Computed values

Task: estimate the r2SCAN+rVV10 result for the reaction N-H* + Hf(NMe2)4 → N-Hf(NMe2)3* + HNMe2 (Hf(NMe2)4 = tetrakis(dimethylamido)hafnium) at a full inhibitor layer of 2,2,6,6-tetramethyl-3,5-heptanedione (enol) (bound by Hthd + NH2* → C11H19O2* + NH3; 1.7 per nm²), less one molecule per cell, on a-Si$_{3}$N$_{4}$ with 4.3 NH$_{2}$/nm² and 4.3 NH/nm² (A = 1.16 nm² per cell) (remark: one patch of a glass that a learned potential made; the reference layer relaxed to a lower form; the slab has a lower form).
Answer: reacting H-N distance at the transition state (shorter of two) 1.25 Å, reacting H-N distance at the transition state (longer of two) 1.39 Å, reacting Hf-N distance at the transition state (shorter of two) 2.26 Å and reacting Hf-N distance at the transition state (longer of two) 2.41 Å

Task: estimate the RPBE + defect scattering theory result for the point defect $\mathrm{Cl_{i}}$ in orthorhombic Si2 Ti1 (space group Fddd, No. 70) (axes labelled so that c > b > a) (remark: not checked against measurements; a host atom left its site as it relaxed).
Answer: residual resistivity in the dilute limit (averaged over directions) 30.6 μΩ cm per at.%

Task: estimate the GGA-PBEsol result for a 3-atom Al cluster on bare Si(100), with buckled dimers (p(2×2)) (unreacted with the surface) (remark: the same calculation in r2SCAN+rVV10 missed its lab check).
Answer: energy of the heaped or upright form less the flat-lying form 2.08 eV

Task: estimate the RPBE ΔSCF on r2SCAN+rVV10 geometries result for a C atom (bonded to 3 H and N; one of 4 alike) of intact adsorbed SiMe2(NMe2)2 on clean (110) surface of RuAl (at a coverage of 1.00/nm²) (remark: not checked against measurements; the hole is probably overscreened in this small cell).
Answer: core-level C 1s binding-energy shift (relative to C bonded to 3 H and N in gaseous SiMe2(NMe2)2, after adding the adsorbate-free surface's work function) -0.55 eV

Task: estimate the PBEsol on HSE06 geometries result for the ($\mathrm{O_{N}}$ + $\mathrm{V_{N}}$) complex in sinoite (Si$_{2}$N$_{2}$O) (charge +1, spin 1/2, about C1 symmetry, nucleus: O with 2 Si at 1.61 to 1.64 Å, 1.61 Å from the atom with the most spin) (remark: this charge is never the stable one).
Answer: isotropic ¹⁷O hyperfine coupling a -32.7 MHz, axial ¹⁷O hyperfine coupling b (A∥ = a + 2b) -11.3 MHz, quadrupole coupling eQVzz/h of ¹⁷O -4.60 MHz and net spin on the atom (in its Voronoi cell) 0.071 electrons

Task: estimate the LAK on r2SCAN geometries result for an O atom (neighbours Ga at 1.85 Å (which has 4 O), Zn at 2.10 Å (4 O), Zn at 2.14 Å (5 O), In at 2.22 Å (4 O); 2.32 Å from the defect) at an O vacancy (charge 0; the missing O was bonded to 2 In, 1 Ga and 1 Zn; nearest metals In at 2.0 Å, In at 2.1 Å, Ga at 2.4 Å, Zn at 2.4 Å and In at 3.2 Å) in InGaZnO$_{4}$ with an amorphous structure (remark: such values missed their lab check; a learned potential made the glass).
Answer: quadrupole coupling C_Q of ¹⁷O -2.90 MHz and field-gradient asymmetry η 0.41

Q: What does a collision-limit estimate on PBE0-D3(BJ) give for the gas-phase reaction SeCl(NHMe) → SeCl + NHMe (remark: not checked against measurements)?
A: The log10 of an upper bound on the high-pressure rate constant in s⁻¹ (200 °C) is -8.7, the log10 of an upper bound on the high-pressure rate constant in s⁻¹ (300 °C) is -4.1 and the log10 of an upper bound on the high-pressure rate constant in s⁻¹ (400 °C) is -0.8.

Task: estimate the optB88-vdW//rev-vdW-DF2 result for RhCl2 adsorbed on Rh(211) precovered with 3.7 Cl per nm² (1.07 nm² cell) (remark: the same calculation in rev-vdW-DF2 missed its lab check on clean surfaces).
Answer: formation energy (against Rh(s), HCl(g) and H2(g)) -1.98 eV and change in adsorption energy from the clean surface (positive if weaker) 0.50 eV